DFT results

When Sr2IrSiC6 (P-6m2) is calculated with r2SCAN, the solar absorption efficiency of a flat surface is 45 %, the LSPR quality factor −ε′/ε″ (λ = 633 nm) is 1.58, the reflectance R at λ = 633 nm is 67 %, the luminous transmittance in daylight (10 nm film) is 64 % and the reflectivity difference ΔR between polarisations at λ = 633 nm is 60 points.
We ran r2SCAN on hexagonal PbPd (P6₃/mmc) and found that its solar absorption efficiency of a flat surface is 25 %, its LSPR quality factor −ε′/ε″ (λ = 633 nm) is 1.66, its reflectance R at λ = 633 nm is 78 % and its luminous transmittance in daylight (10 nm film) is 35 %.